Computed values

crystal; symmetry; theory; remark; result
TaV₄Ni; Cmmm, no. 65; PET-OMat-S (machine-learned potential); -; "shear modulus (Hill average) 46.13 GPa; Young's modulus (Hill average) 127.6 GPa; highest zone-centre vibration of the computed cell 285.5 cm⁻¹; Poisson's ratio (Hill average) 0.383; longitudinal speed of sound in a polycrystal 5.230 km/s; transverse speed of sound in a polycrystal 2.280 km/s"
Au₅Cu₃; P4/mmm, no. 123; EAM (force field); -; "shear modulus (Hill average) 35.12 GPa; Young's modulus (Hill average) 97.22 GPa; elastic constant C11 200.4 GPa; elastic constant C12 105.6 GPa; elastic constant C13 129.8 GPa; elastic constant C33 141.8 GPa"
K₂MnH₆; Fm-3m, no. 225; SevenNet-0 (machine-learned potential); -; "shear modulus (Hill average) 6.10 GPa; Young's modulus (Hill average) 16.46 GPa; elastic constant C11 28.19 GPa; elastic constant C12 13.11 GPa; elastic constant C44 5.30 GPa; Poisson's ratio (Hill average) 0.349"
Pb₄SnTe₅; I4/mmm, no. 139; MACE-MPA-0 (machine-learned potential); -; "shear modulus (Hill average) 20.42 GPa; Young's modulus (Hill average) 52.01 GPa; elastic constant C11 64.52 GPa; elastic constant C12 39.37 GPa; elastic constant C13 11.12 GPa; elastic constant C33 91.77 GPa"
La₄Bi₂AsN₂; C2/m, no. 12; PET-OMat-S (machine-learned potential); -; "shear modulus (Hill average) 16.64 GPa; Young's modulus (Hill average) 42.96 GPa; Poisson's ratio (Hill average) 0.291; longitudinal speed of sound in a polycrystal 2.998 km/s; transverse speed of sound in a polycrystal 1.628 km/s; elastic Debye temperature 171.0 K"
Mg₃ZnHgSTe₄; Cm, no. 8; PET-MAD-S 1.6+D3(BJ) (machine-learned potential); -; "shear modulus (Hill average) 13.97 GPa; Young's modulus (Hill average) 37.61 GPa; highest zone-centre vibration of the computed cell 377.1 cm⁻¹; Poisson's ratio (Hill average) 0.346; longitudinal speed of sound in a polycrystal 3.509 km/s; transverse speed of sound in a polycrystal 1.700 km/s"
MgY₃N; R-3c, no. 167; SevenNet-l3i5 (machine-learned potential); doubtful; "shear modulus (Hill average) 35.25 GPa; Young's modulus (Hill average) 91.39 GPa; elastic constant C11 120.9 GPa; elastic constant C12 50.91 GPa; elastic constant C13 52.78 GPa; elastic constant C33 118.7 GPa"
Ca₄Al₂N; I4₁/amd, no. 141; PET-OMAD-S (machine-learned potential); -; "shear modulus (Hill average) 36.02 GPa; Young's modulus (Hill average) 86.16 GPa; elastic constant C11 98.43 GPa; elastic constant C12 24.26 GPa; elastic constant C13 27.39 GPa; elastic constant C33 73.14 GPa"
CsInBiH; P3m1; AM05; -; "shear modulus (Hill average) 10.49 GPa; Young's modulus (Hill average) 26.42 GPa; elastic constant C11 45.61 GPa; elastic constant C12 16.59 GPa; elastic constant C13 8.86 GPa; elastic constant C33 20.66 GPa"
Zn3Cd3S2SeTe3; Cm; Stillinger-Weber (force field); -; "shear modulus (Hill average) 28.94 GPa; Young's modulus (Hill average) 75.06 GPa; highest zone-centre vibration of the computed cell 411.4 cm⁻¹; energy of mixing from Cd6S2SeTe3 and Zn6S2SeTe3 in the Cm structure -4.810 meV/atom; Poisson's ratio (Hill average) 0.297; longitudinal speed of sound in a polycrystal 4.294 km/s"
In₄AlAs₃Sb₂; Cm, no. 8; PBEsol; -; "shear modulus (Hill average) 25.43 GPa; Young's modulus (Hill average) 65.55 GPa; Poisson's ratio (Hill average) 0.289; Vickers hardness (empirical estimate) 3.840 GPa; longitudinal speed of sound in a polycrystal 3.986 km/s; transverse speed of sound in a polycrystal 2.172 km/s"
Rb2TiBrCl5; I4mm; PET-OMat-S+D3(BJ) (machine-learned potential); -; "shear modulus (Hill average) 7.23 GPa; Young's modulus (Hill average) 18.68 GPa; highest zone-centre vibration of the computed cell 322.7 cm⁻¹; energy of mixing from Rb2TiBr6 and Rb2TiCl6 in the Fm-3m structure 2.439 meV/atom; Poisson's ratio (Hill average) 0.292; longitudinal speed of sound in a polycrystal 2.809 km/s"